First-principles data

rev-vdW-DF2 gives chlorine incorporated at one Al lattice site 5.7 Å beneath the NiAl(100) surface (Al-terminated) (remark: this method missed its lab check on pure metals; the clean slab may be magnetic) a substitution energy (Cl taken from gaseous HCl minus ½ H2, Al returned to solid Al) of 4.36 eV.